| Compound | Symmetry | Theory | ΔE_mix vs. P312 RbCdIrCl6 and P312 RbCdIrBr6 [meV/atom] |
|---|---|---|---|
| RbCdIrBr5Cl | P1 | TM | -1.113 |